| formula | space group | system | method | remark | result |
|---|---|---|---|---|---|
| monoclinic P21/c Hf0.75Zr0.25O2 with 6.25% cation-site Ca doping and 3.12% of O sites vacant for charge compensation | - | stress-free, one quasi-random Hf23Zr7Ca2O62 cell | r2SCAN+rVV10 | - | monoclinic angle β 99.2 degrees; cell volume normalized per cation site 34.75 Å3 |
| α-Ga2O3 (R-3c) doped with In on 3.12% of the Ga sites (1.3×10²¹ cm⁻³) | - | periodic array of neutral dopants, at the undoped r2SCAN lattice, no spin-orbit coupling | LAK on r2SCAN geometries | not checked against measurements | impurity potential seen by electrons 1.31 eV from EC at a crystal momentum transfer of 0.70 Å⁻¹ (rms matrix element × V_cell) 10 eV Å³ |
| cleavage of CH3N(CH2)CH2* into CH2N(CH2)CH2* and H* on Al/Cu-terminated η2-CuAl(001) (setting with b shortest and a longest) | - | - | RPBE//rev-vdW-DF2 | - | reaction barrier measured from the adsorbed reactant 1.31 eV |
| anatase TiO2 | I41/amd | Sc on Ti's site | r2SCAN | this charge state isn't settled | QTAIM charge of the Sc atom with the defect in the +3 charge state 2.09 e |
| Br/Rh(100) with 7.0 Br atoms nm⁻² adsorbed on the originally clean surface | - | removal of one surface atom as RhBr3(g), 1.15 nm² cell | RPBE//r2SCAN+rVV10 | not checked against measurements; an upper bound; its electronic state is in doubt; r2SCAN+rVV10's magnetism here may be an artefact | E_removal (easiest site found, any ligands from the surface) 3.78 eV |
| amorphous 1:3:6 indium-gallium-zinc oxide | - | O atom (bonded to 2 Ga and 1 Zn; 3.52 Å from the defect) at an O vacancy (charge 0; the missing O was bonded to 4 Zn; nearest metals Zn at 1.6 Å, Zn at 1.8 Å, Zn at 1.8 Å, Zn at 2.9 Å and Zn at 3.1 Å) | HSE06 on r2SCAN geometries | such values missed their lab check; a learned potential made the glass | ¹⁷O NMR quadrupolar coupling parameter C_Q 5.46 MHz |
| molybdenite (molybdenum disulfide) | P63/mmc, no. 194 | H-Ti pair (H_i–Ti_Mo), 2H polytype, at the measured lattice, charge -1, atom: Ti with 6 S at 2.39 to 2.42 Å, part of the defect | HSE06 ΔSCF on r2SCAN geometries | such values missed their lab check, which had only other elements | Ti 2p binding energy minus that of titanium substituting for molybdenum in charge state -2 0.50 eV |
| monoclinic hafnium oxide | P21/c, no. 14 | Ta-Al pair (Ta_Hf–Al_Hf), charge -1, spin 1/2, about C1 symmetry, nucleus: O with 1 Ta at 2.03 Å and 2 Hf at 2.08 to 2.09 Å, 2.03 Å from the atom with the most spin | DD-PBE0 on HSE06 geometries | - | ¹⁷O isotropic hyperfine coupling constant 2.99 MHz; ¹⁷O anisotropic HFCC A_aniso (A∥ = A_iso + 2A_aniso) -4.47 MHz; CQ(¹⁷O) 2.56 MHz; local spin population from Voronoi analysis 0.047 electrons |
| Dy₂O₃ (dysprosium oxide) | Ia3̄, no. 206 | Cu replacing Dy, Wyckoff 8a site, 6-fold coordinated by O, mean neighbour distance 2.28 Å | G₀W₀@r2SCAN + r2SCAN relaxation energies | less sure for a partly filled d or f shell; the host's gap may be too narrow; not converged with the cell's size; not checked against measurements | (-/2-) charge transition level above the VBM 3.55 eV |
| interstitial Nb solute atom in hydrogen-containing amorphous silicon nitride (SiN:H, 20% H) | - | charge +3, Fermi level at mid-gap, mean over cells' lowest sites | DD-PBE0 on r2SCAN geometries | not checked against measurements; the glass is a bond-switching model; the guest binds to a flaw of the glass in some cells | solution energy with a gas-phase Nb atom as reference -2.71 eV |
| amorphous gallium zinc oxide with an atomic Ga:Zn ratio of 1:1 | - | Ga atom (bonded to 4 O; 2.74 Å from the defect) at an O vacancy holding two H (charge +2; as one H on metal and a hydroxyl; the missing O was bonded to 2 Ga and 1 Zn; nearest metals Ga at 1.8 Å, Zn at 2.2 Å, Ga at 2.9 Å, Zn at 3.1 Å and Ga at 3.2 Å) | r2SCAN | not checked against measurements; a learned potential made the glass; without the cell's charged background, about 0.2 eV higher per unit of positive charge; with the core hole its sign may differ | Ga 1s XPS binding energy shift (initial-state approximation) referenced to the mean of all Ga sites in the defect-free film 0.82 eV; change in the atom's initial-state Ga 1s binding energy on introducing the defect 0.14 eV |
| periclase (magnesium oxide) | - | N-Li pair (N_O–Li_Mg), in its lowest form at each charge | HSE06 | the supercell may bias an open shell's anisotropy; not checked against measurements | biaxial strain coefficient of the defect formation energy ((001) plane, tensile positive), lowest value over all orientations, charge state 0 -47 meV/%; biaxial strain coefficient of the defect formation energy ((001) plane, tensile positive), highest value over all orientations, charge state 0 -34 meV/%; strain sensitivity of the defect formation energy under [110] uniaxial tensile stress, signed minimum over orientations (q = 0) -57 meV/%; rate of change of the formation energy with uniaxial-stress tensile strain along [110], q = 0, highest value over orientations 12 meV/% |
| ZrO2 in the polar orthorhombic Pca2_1 structure with Mg replacing 3.12% of the cations and O vacancies on 1.56% (compensating) and 3.12% (uncompensated) of the O sites | - | stress-free, one quasi-random Zr31MgO61 cell, uniform polarization reversal with the polar and spacer layers swapping roles | HSE06 on r2SCAN+rVV10 geometries | - | calculated band gap (at the transition state) 2.08 eV |
| Co(CH2CHCH2)(CO)3(ads) on CoSi2(111) (Si-term., 2.7 N(CH3)2/nm² preadsorbed) | - | 1.49 nm² cell | r2SCAN+rVV10//rev-vdW-DF2 | the same calculation in rev-vdW-DF2 missed its lab check on clean surfaces | ΔE_ads (negative for stable adsorption) -0.83 eV; ΔE_ads relative to the clean surface (positive = weaker adsorption) -0.20 eV |
| C-type scandium oxide | - | Zr-N pair (Zr_Sc–N_O), in its lowest form at each charge | DD-r2SCAN | not checked against measurements | lowest eigenvalue of the elastic dipole tensor in charge state 0 (positive for lattice expansion) 3.3 eV; intermediate eigenvalue of the elastic dipole tensor in charge state 0 (positive for lattice expansion) 4.2 eV; highest principal component of the elastic dipole tensor, P_max (charge state 0, positive for expansion of the host) 5.6 eV |
| reaction 12/13 ZrAl3(s) + AlH3(N(CH3)3)(g) → 9/13 Al4C3(s) + AlN(s) + 12/13 ZrC(s) + 6 H2(g) | - | - | optB88-vdW//rev-vdW-DF2 | this method missed its lab check, putting depositions too far uphill | reaction energy (electronic) -3.21 eV; reaction free energy at 200 °C with each gas at 1 bar -6.78 eV; reaction free energy at 300 °C with each gas at 1 bar -7.30 eV; reaction free energy at 400 °C with each gas at 1 bar -7.84 eV |
| amorphous indium gallium oxide with an atomic In:Ga ratio of 2:1 | - | O atom (bonded to 3 In and 1 Ga at 1.86 to 2.31 Å), defect-free, quenched sample 8 | LAK on r2SCAN geometries | such values missed their lab check; a learned potential made the glass | ¹⁷O NMR quadrupolar coupling parameter C_Q -2.45 MHz |
| vapor-phase conversion of W(CH3)3F3 and Al(CH3)3 into W(CH3)4F2 and Al(CH3)2F by exchange of ligands | - | - | transition-state theory with Eckart tunneling on r2SCAN-D4//ωB97X-D3(BJ) | not checked against measurements; overstated, as the saddle lies below the reactants | log10(k∞/cm³ molecule⁻¹ s⁻¹) at 100 °C -10.0; log10(k∞/cm³ molecule⁻¹ s⁻¹) at 200 °C -11.2; log10(k∞/cm³ molecule⁻¹ s⁻¹) at 300 °C -12.0; log10(k∞/cm³ molecule⁻¹ s⁻¹) at 400 °C -12.6 |
| 2H-aluminum nitride | - | N-Zr pair (N_i–Zr_Al), in its lowest form at each charge | DD-r2SCAN | not checked against measurements | relaxation volume (charge state -2, electron reservoir at the VBM) 17.8 Å3; relaxation volume in charge state -2 with the Fermi level at the conduction band minimum 3.8 Å3; sensitivity of the defect formation energy to biaxial tensile strain in the (001) plane, charge state -2, electron chemical potential at the VBM -705 meV/%; lowest slope of formation energy vs. tensile strain among defect orientations, uniaxial stress along [100], charge -2, Fermi level at the valence band maximum -279 meV/%; strain coefficient of the formation energy (tension positive) for uniaxial loading along [100] with free lateral relaxation, most positive over orientations, charge -2, Fermi level at EV -196 meV/% |
| amorphous indium zinc oxide with an atomic In:Zn ratio of 2:1 | - | In atom (bonded to 6 O; 3.69 Å from the defect) at interstitial H (charge -1; as H on metal; nearest metals Zn at 1.7 Å, In at 1.9 Å, Zn at 2.8 Å, Zn at 3.0 Å and Zn at 3.4 Å) | LAK on r2SCAN geometries | such values missed their lab check, which had only other elements; a learned potential made the glass; usually not the lowest form at this charge; includes a lasting rearrangement of the glass | ¹¹⁵In quadrupolar coupling constant C_Q 173 MHz |
| (2×2) phase of fcc-site O on Ir(111) at 1/4 ML coverage | - | C atom (bonded to 3 H and O; one of 4 alike) of intact adsorbed Ti(OMe)4, coverage 0.98 per nm² | PBEsol ΔSCF on r2SCAN+rVV10 geometries | its lab check passed, but had no case like this; a bond of the surface opens | C 1s core-level binding energy (CLBE, Fermi-level reference, aligned to one measured peak) 285.24 eV |
| B1-phase GaN with Be occupying 8.33% and Ge occupying 8.33% of cation sites | - | stress-free, one quasi-random Ga40Be4Ge4N48 cell | HSE06 on r2SCAN+rVV10 geometries | this method missed its lab check | calculated band gap (counting any defect levels) 2.07 eV |
| the aqueous equilibrium [Ce(H2PO4)(H2O)8]³⁺ + H2PO4⁻ ⇌ [Ce(H2PO4)2(H2O)7]²⁺ + H2O | - | ligand, in any protonation state: phosphate | r2SCAN-D4/SMD//B3LYP-D4 with 12 explicit outer waters | the same calculation in ωB97M-V/SMD missed its lab check; the method's mean absolute error on like measurements is 2.9 log units | log₁₀ K_bind (25 °C) 6.9 |
| beta-gallium oxide | - | Se-for-O substitution (Se_O), charge +2, on the O site with 3 Ga at 1.84 to 1.94 Å, atom: Ga with 3 O at 1.80 to 1.84 Å and 1 Se at 2.35 Å, 2.4 Å from the defect | r2SCAN ΔSCF | such values missed their lab check, which had only other elements | Ga 2p binding energy shift with respect to the corresponding site in the pristine bulk 0.97 eV; Ga 2p binding energy minus its site-averaged value in the defect-free lattice 1.01 eV; initial-state contribution to the Ga 2p core-level shift relative to the same site in the perfect crystal 1.26 eV; final-state relaxation contribution to the Ga 2p BE shift from the perfect-lattice value at the same site -0.29 eV |